Computed values

Q: What does r2SCAN meta-GGA give for an In atom (bonded to 5 O; 3.66 Å from the defect) at an O vacancy holding one H (charge +1; as H on metal; the missing O was bonded to 2 In and 1 Ga; nearest metals Ga at 1.9 Å, In at 2.1 Å, In at 2.5 Å, Ga at 3.3 Å and In at 3.7 Å) in amorphous InGaZnO4 of low density (4.75 g/cm³) (remark: not checked against measurements; a learned potential made the glass; without the cell's charged background, about 0.2 eV higher per unit of positive charge; with the core hole its sign may differ)?
A: The ΔEB(In 1s, initial state) with respect to the pristine-film In average is -0.05 eV and the initial-state indium 1s core-electron binding energy minus that of the same atom without the defect is 0.15 eV.